First-principles data

Formula  Symmetry  System  Method  Calculated band gap [eV]
Ag2CuSn  Pm, monoclinic  (001)-plane biaxial strain: +2.4%, cell clamped out of plane  r2SCAN  0.00
B2FeNi  Amm2, orthorhombic  biaxially strained by +1% in the (001) plane  LDA  0.00
Pt6SiSn  P4/mmm, tetragonal  at 1.5 GPa  PBE  0.00
Ag2Li2OI2  I4/mmm  on the lattice of Na2Li2OI2  HSE06@PBE  2.06